Computed values

LC-ωPBE-D3(BJ)/SMD//B3LYP-D4 predicts that the aqueous cleavage of the Ta-O bond of TaO(OH)2-OTaO(OH)2 (a cluster model of Ta2O5) by H3PO4 (6 further explicit waters, etchant at 1 mol/L, a path on which the metal first binds the new group) (remark: this method missed its lab check; includes the metal's uptake of water; the metal may hold too few waters; forms with a further bridge, which can be much lower, were left out) has a G(reactant complex) − G(separated reactants) at 25 °C of -123.7 kJ mol⁻¹, a free energy of the Ta–O bond-forming transition state TS1 relative to the isolated reactants at 25 °C of -82.3 kJ mol⁻¹, a Gibbs free energy of the first intermediate (bond intact, new non-water ligand on the metal) relative to the separated reactants at 25 °C of -149.4 kJ mol⁻¹, a second-intermediate free energy referenced to the free reactants (bond not yet broken, entering group other than water bonded to the metal, 25 °C) of -115.4 kJ mol⁻¹, a Gibbs free energy of the third intermediate (bond intact, new non-water ligand on the metal) relative to the separated reactants at 25 °C of -89.2 kJ mol⁻¹ and a ΔG_TS4 relative to the sum of the isolated reactants (Ta-O scission, T = 25 °C) of -77.4 kJ mol⁻¹.
r²SCAN-D4/SMD//B3LYP-D4 predicts that the aqueous cleavage of the Si-O bond of Si(OH)3-OH by HF2⁻ (4 further explicit waters, etchant at 1 mol/L, associative path) (remark: this method missed its lab check) has a G(reactant complex) − G(separated reactants) at 25 °C of -0.5 kJ mol⁻¹, a free energy of TS1 (Si–F formation with H transfer) relative to the isolated reactants at 25 °C of 40.7 kJ mol⁻¹, a ΔG for forming the first intermediate, an adduct, from the separate reactants at 25 °C of 26.0 kJ mol⁻¹, a Gibbs free energy of the second intermediate (adduct) relative to the separated reactants at 25 °C of 15.2 kJ mol⁻¹, a ΔG(separated reactants → Si-O cleavage TS3) at 25 °C of 18.3 kJ mol⁻¹ and a G(product complex) − G(separated reactants) at 25 °C of -14.3 kJ mol⁻¹.